Compound & Space group & Case & Method & Remark & Surface energy [J/m²] \\
\hline
NaGa3SnP4 & P3m1 & (01-16) surface & r2SCAN & may be polar & 0.80 \\
ordered In1.5Al0.5F3 & R-3, #148 & (3-1-21) surface & r2SCAN & - & 0.14 \\
DyPtIn & P-62m, #189 & (10-11) surface & r2SCAN & - & 1.28 \\
nitrogen(III) fluoride & P6_3, #173 & (11-22) surface & r2SCAN+rVV10 & - & 0.09 \\
Ba5Sn3 & I4/mcm, #140 & (1 0 1) surface & r2SCAN & perhaps lowered by a distortion & 0.52 \\
Mn3Co3GeSiP & P-6, #174 & (21-31) surface & r2SCAN & - & 1.82 \\
CdMnO3 & Pnma, #62 & (0 1 0) surface & r2SCAN+U & may be polar & 1.32 \\
copper cobaltite & I4_1/amd, #141 & (1 1 0) surface & r2SCAN & may be polar & 1.69 \\
Ba2PbTiO6 & P4mm & (102) surface & r2SCAN & may be polar & 1.06 \\
Nb6Mo3PtIn2 & P4_2/mmc, #131 & (2 1 3) surface & r2SCAN & - & 2.16 \\
LiMgMn2GeAs & Pmm2 & (001) surface & r2SCAN & may be polar & 0.75 \\
soda niter (NaNO3) & - & (01-12) surface & r2SCAN & - & 0.30 \\
Ba7Ru8O24 & Pm-3m & (111) surface & r2SCAN & - & 0.99 \\
Fe2Zn & Immm, #71 & (1 0 3) surface & r2SCAN & - & 1.94 \\
AuSi2P3 & Cc & (13-3) surface & r2SCAN+rVV10 & - & 0.83 \\
CoNiBe2 & P4/mmm, #123 & (3 1 1) surface, non-spin-polarized & r2SCAN & - & 3.33 \\
SmNi2B2C & I4/mmm & (101) surface, no spin & r2SCAN & - & 2.01 \\
BeCo2S4 & Fd-3m, #227 & (1 0 0) surface, non-spin-polarized & r2SCAN & may be polar & 0.93 \\
GaGe6As & I-42m, #121 & (1 1 4) surface & r2SCAN & - & 0.93 \\
Hg4Sn23 & I-43m, #217 & (1 1 0) surface & r2SCAN+rVV10 & - & 0.69 \\
Ge3SiO8 & P3221 & (02-21) surface & r2SCAN & - & 1.26 \\
YTa2O5N & Pna2_1, #33 & (3 1 0) surface & r2SCAN & - & 1.28 \\
NiAlSi & Ima2, #46 & (1 1 2) surface, non-spin-polarized & r2SCAN & - & 1.47 \\
MgIn & Fd-3m, #227 & (1 1 1) surface & r2SCAN & - & 0.49 \\